Computed values

According to r²SCAN+rVV10, orthorhombic AuRbS in #63 has an Au-site V_zz of -54.9 ×10²¹ V/m² and an Au quadrupolar asymmetry parameter η_Q of 0.07.

According to r²SCAN+rVV10, K2OsO2Br4 in I4/mmm has an Os-site V_zz of -76.3 ×10²¹ V/m² and an Os quadrupolar asymmetry parameter η_Q of 0.00.

At the r²SCAN level, Au2BiAs in R-3m shows an Au-site V_zz of 3.82 ×10²¹ V/m², an Au quadrupolar asymmetry parameter η_Q of 0.00, a magnitude of the Au quadrupole coupling constant of 50.6 MHz and a highest-frequency Au NQR line of 25.3 MHz.

According to r²SCAN, tetragonal In4NSr9 in #87 has an In-site V_zz of 9.05 ×10²¹ V/m², an In quadrupolar asymmetry parameter η_Q of 0.10, a magnitude of the In quadrupole coupling constant of 169 MHz, a highest-frequency In NQR line of 28.1 MHz, a N-site V_zz of 2.49 ×10²¹ V/m² and a N quadrupolar asymmetry parameter η_Q of 0.00.

At the r²SCAN+U level, tetragonal BiCoIrO6 in #102 shows an Ir-site V_zz of 16.5 ×10²¹ V/m², an Ir quadrupolar asymmetry parameter η_Q of 0.49, a magnitude of the Ir quadrupole coupling constant of 325 MHz and a highest-frequency Ir NQR line of 169 MHz.

At the r²SCAN+rVV10 level, monoclinic AsLa3OSb in #11 shows a Sb-site V_zz of 5.69 ×10²¹ V/m², a Sb quadrupolar asymmetry parameter η_Q of 0.09, a magnitude of the Sb quadrupole coupling constant of 74.7 MHz, a highest-frequency Sb NQR line of 22.4 MHz, an As-site V_zz of 2.10 ×10²¹ V/m² and an As quadrupolar asymmetry parameter η_Q of 0.88.

At the r²SCAN level, Co3Ni4Ir in C2/m shows an Ir-site V_zz of -7.71 ×10²¹ V/m², an Ir quadrupolar asymmetry parameter η_Q of 1, a magnitude of the Ir quadrupole coupling constant of 152 MHz and a highest-frequency Ir NQR line of 87.7 MHz.

At the r²SCAN level, tetragonal AuCa2Zn7 in #115 shows an Au-site V_zz of -5.85 ×10²¹ V/m² and an Au quadrupolar asymmetry parameter η_Q of 0.00.

According to r²SCAN, monoclinic Mg16PtZn12 in #8 has a Pt-site V_zz of 13.5 ×10²¹ V/m² and a Pt quadrupolar asymmetry parameter η_Q of 0.53.

According to r²SCAN, tetragonal AuBa2Pd3Sn4 in #115 has an Au-site V_zz of 5.92 ×10²¹ V/m² and an Au quadrupolar asymmetry parameter η_Q of 0.00.

At the r²SCAN level, orthorhombic IrLaSn in #62 shows an Ir-site V_zz of 30.7 ×10²¹ V/m² and an Ir quadrupolar asymmetry parameter η_Q of 0.16.

According to r²SCAN, tetragonal Al6LaPt in #123 has a Pt-site V_zz of 13.9 ×10²¹ V/m² and a Pt quadrupolar asymmetry parameter η_Q of 0.00.